CsK2Na2H5 (C2/m) was studied in SOGGA (remark: doubtful: it includes the strain energy of another functional's geometry), where its CsK4H5–CsNa4H5 mixing energy (C2/m endmembers as reference) equals 23.73 meV atom⁻¹.